Simulation summary

Q: What does r2SCAN+U give for PbCo2SbO6 (R3)?
A: The electron effective mass for density of states calculations is 11 m₀, the effective density of states in the conduction band at 300 K is 9.1e+20 per cm³, the CB1–CB2 separation within the CBM spin channel is 0.00 eV, the effective mass of holes is 13 m₀, the hole DOS mass m$_{dh}$ is 10 m₀ and the effective valence band density of states (300 K) is 8.4e+20 per cm³.

Task: estimate the r2SCAN+rVV10 result for Ag2ZnSnTe3S (Cm).
Answer: C11 74.2 GPa, C12 28.5 GPa, C13 42.2 GPa, C22 76.8 GPa, C23 45.5 GPa and C33 66.9 GPa

Task: estimate the r2SCAN result for LaPd$_{4}$B (#191).
Answer: per-atom electron population of the occupied B(2p) states 2.3 and occupied B 2p band center relative to the Fermi level -4.60 eV

Q: What does r2SCAN+U give for Na$_{3}$Ag$_{3}$MnCl$_{8}$ (#166)?
A: The electron effective mass for density of states calculations is 0.40 m₀, the effective density of states in the conduction band at 300 K is 6.3e+18 per cm³, the CB1–CB2 separation within the CBM spin channel is 0.99 eV, the effective mass of holes is 4.7 m₀, the hole DOS mass m$_{dh}$ is 10 m₀ and the effective valence band density of states (300 K) is 8e+20 per cm³.